compound & space group & system & functional & maximum first-shell bond length around thorium [Å] & strain perpendicular to the (010) plane [%] \\
\hline
Rb$_{2}$CaThO$_{4}$ & #10 & +3.6% isotropic strain within the (010) plane & r²SCAN & 2.385 & -1.592 \\